{"compound": "Ti(OiPr)4 adsorbed on bare Cu2O(111)", "system": "adsorbed as the whole molecule, 0.81 per square nanometre", "method": "r2SCAN+rVV10", "minimum Ti-O distance between adsorbate Ti and surface O [Å]": 1.98, "minimum O-Cu distance between adsorbate O and surface Cu [Å]": 1.88, "maximum change in Ti–O bond length upon adsorption [Å]": 0.249, "maximum change in C–O bond length upon adsorption [Å]": 0.043}